Computed values

formula & case & theory & shortest bond from adsorbate Ru to surface Ru [Å] & longest Ru-C bond length within the adsorbate [Å] & longest C-C bond length within the adsorbate [Å] \\
\hline
Ru(CH$_{2}$CHCHCH$_{2}$) adsorbed on O-precovered Ru(0001) with 11.8 O atoms per nm² & 1.02 nm² cell & rev-vdW-DF2 & 2.50 & 2.19 & 1.43 \\